formula & space group & theory & volume [Å³/atom] \\
\hline
Hf1 O8 Ti2 Zr1 & No. 3 & DFT-PBE & 11.6 \\